Simulation summary

At the LC-ωPBE-D3(BJ)/SMD//B3LYP-D4 with no outer waters level, the aqueous conversion of [Sn(NH2OH)(H2O)5]²⁺ (distorted pentagonal pyramidal, singlet, ligand bound by 1 O on N, protonated at amine N) to [Sn(NH2OH)(H2O)4]²⁺ (square pyramidal, singlet, ligand bound by 1 O on N, protonated at amine N) (balanced by liquid water; ligand, in any protonation state: hydroxylamine) (remark: not checked against measurements) shows a standard Gibbs energy change at 25 °C of -9.9 kJ/mol.